Simulation summary

Task: estimate the HSE06 result for ZnNaAs (space group P4/nmm).
Answer: computed VBM–CBM gap 1.1 eV

Task: estimate the HSE06 result for SnAc2Te (space group I4_1/amd).
Answer: computed VBM–CBM gap 0.0 eV

Task: estimate the HSE06 result for Hf7Ba2O16 (space group R-3).
Answer: computed VBM–CBM gap 5.7 eV

Task: estimate the HSE06 result for ZrCuTlS3 (space group Cmcm).
Answer: computed VBM–CBM gap 1.6 eV